DFT results

The reaction [C5HF6O2]* + Ru(tmm)(CO)3 → [C5HF6O2]Ru(tmm)(CO)2* + CO (Ru(tmm)(CO)3 = tricarbonyl(trimethylenemethane)ruthenium) at a full inhibitor layer of hexafluoroacetylacetone (enol) (bound by Hhfac → C5HO2F6* + ½ H2; 2.7 per nm²) on bare Cu(111) (1.48 nm² cell, gas at 10 Pa) was studied in transition-state theory on r2SCAN+rVV10 (remark: not checked against measurements; an unconfirmed saddle; with estimated vibrations), where its log10 of the forward prefactor in s⁻¹ at 250 °C, with the adsorbed state as the initial state equals 12.6, its log10 of the surface reaction rate constant relative to the adsorbed state, k in s⁻¹, T = 250 °C equals -10.7 and its lg of the reactive collision probability at the surface at 250 °C equals -24.9. Within transition-state theory on r2SCAN+rVV10, the reaction [C4H9S]* + Ru(EtCp)2 → EtCp* + [C4H9S]Ru(EtCp) (Ru(EtCp)2 = bis(ethylcyclopentadienyl)ruthenium) at a full inhibitor layer of butanethiol (bound by BuSH + NH2* → C4H9S* + NH3; 3.4 per nm²), less one molecule per cell, on NH2- and H-passivated Si(100)-(2×1) with one of each on every dimer and the NH2 groups lined up on a single side of the row (1.18 nm² cell, gas at 10 Pa) (remark: not checked against measurements; a higher saddle may lie on the way; crowded by its periodic images; from a constrained structure, not a true saddle; with estimated vibrations) is found to have a log10 of the forward prefactor in s⁻¹ at 250 °C, with the adsorbed state as the initial state of 11.1 and a log10 of the surface reaction rate constant relative to the adsorbed state, k in s⁻¹, T = 250 °C of -25.9. Within transition-state theory on r2SCAN+rVV10, the reaction Ru(cymene)(chd) → Ru(cymene)* + chd* (Ru(cymene)(chd) = (1,3-cyclohexadiene)(p-cymene)ruthenium) at a full inhibitor layer of acetylacetone (enol) (bound by Hacac → C5H7O2* + ½ H2; 3.4 per nm²), less one molecule per cell, on TiN(100) (clean surface) (1.78 nm² cell, gas at 10 Pa) (remark: not checked against measurements; from a constrained structure, not a true saddle; its electronic state is in doubt; with estimated vibrations) is found to have a log10 of the forward prefactor in s⁻¹ at 250 °C, with the adsorbed state as the initial state of 12.6 and a log10 of the surface reaction rate constant relative to the adsorbed state, k in s⁻¹, T = 250 °C of -33.8. Within transition-state theory on r2SCAN+rVV10, the reaction [C4H9O3P]H* + Hf(MeCp)2Me(OMe) → [C4H9O3P]Hf(MeCp)2(OMe)* + CH4 (Hf(MeCp)2Me(OMe) = methoxo(methyl)bis(methylcyclopentadienyl)hafnium) at a full inhibitor layer of butylphosphonic acid (bound by BuPO3H2 + OH* → PC4H10O3* + H2O; 3.4 per nm²) on a-SiO2 slab with 4.1 surface OH per nm² (1.45 nm² cell, gas at 10 Pa) (remark: not checked against measurements; from a constrained structure, not a true saddle; one patch of a glass that a learned potential made; the slab has a lower form; the top may be a constrained point on the way into the layer; with estimated vibrations) is found to have a log10 of the forward prefactor in s⁻¹ at 250 °C, with the adsorbed state as the initial state of 12.0, a log10 of the surface reaction rate constant relative to the adsorbed state, k in s⁻¹, T = 250 °C of -1.8 and a lg of the reactive collision probability at the surface at 250 °C of -13.0. The reaction Hf(NMe2)4 → C8H23HfN4* + H* (by C-H scission; Hf(NMe2)4 = tetrakis(dimethylamido)hafnium) at a full inhibitor layer of butylsilane (bound by SiH3(nBu) → SiC4H10* + H2; 6.3 per nm²) on Ru (0001), bare (1.57 nm² cell, gas at 10 Pa) was studied in transition-state theory on r2SCAN+rVV10 (remark: not checked against measurements; a surface atom is drawn up, over an unknown barrier; from a constrained structure, not a true saddle; the inhibitors move aside, over an unknown barrier; the reference layer relaxed to a lower form; with estimated vibrations), where its log10 of the forward prefactor in s⁻¹ at 250 °C, with the adsorbed state as the initial state equals 8.6 and its log10 of the surface reaction rate constant relative to the adsorbed state, k in s⁻¹, T = 250 °C equals -59.9. The reaction Ru(tmm)(CO)3 → Ru(tmm)(CO)2* + CO (Ru(tmm)(CO)3 = tricarbonyl(trimethylenemethane)ruthenium) at a full inhibitor layer of ethanol (bound by EtOH + OH* → C2H5O* + H2O; 5.7 per nm²), less one molecule per cell, on wurtzite CoO(0001) with 5.7 bridging OH per nm² (a model of cobalt's native oxide) (1.40 nm² cell, gas at 10 Pa) was studied in transition-state theory on r2SCAN+rVV10 (remark: not checked against measurements; from a constrained structure, not a true saddle; with estimated vibrations), where its log10 of the forward prefactor in s⁻¹ at 250 °C, with the adsorbed state as the initial state equals 13.0 and its log10 of the surface reaction rate constant relative to the adsorbed state, k in s⁻¹, T = 250 °C equals -11.4. Within transition-state theory on r2SCAN+rVV10, the reaction [C2H5O]* + Mo(NtBu)2(NMe2)2 → NMe2* + [C2H5O]Mo(NtBu)2(NMe2) (Mo(NtBu)2(NMe2)2 = bis(tert-butylimido)bis(dimethylamido)molybdenum) at a full inhibitor layer of ethanol (bound by EtOH + OH* → C2H5O* + H2O; 5.4 per nm²), less one molecule per cell, on a-Al2O3 slab with 7.2 surface OH per nm² (1.11 nm² cell, gas at 10 Pa) (remark: not checked against measurements; crowded by its periodic images; from a constrained structure, not a true saddle; one patch of a glass that a learned potential made; the constraint may raise the top; the slab has a lower form; with estimated vibrations) is found to have a log10 of the forward prefactor in s⁻¹ at 250 °C, with the adsorbed state as the initial state of 10.2 and a log10 of the surface reaction rate constant relative to the adsorbed state, k in s⁻¹, T = 250 °C of -7.2. Within transition-state theory on r2SCAN+rVV10, the reaction [C6H15O3Si]* + MoO2Cl2 → Cl* + [C6H15O3Si]MoO2Cl* at a full inhibitor layer of trimethoxy(propyl)silane (bound by Si(nPr)(OMe)3 → SiC6H15O3* + ½ H2; 1.8 per nm²) on Pt (111), bare (1.67 nm² cell, gas at 10 Pa) (remark: not checked against measurements; from a constrained structure, not a true saddle; the top may be a constrained point on the way into the layer; with estimated vibrations) is found to have a log10 of the forward prefactor in s⁻¹ at 400 °C, with the adsorbed state as the initial state of 12.6.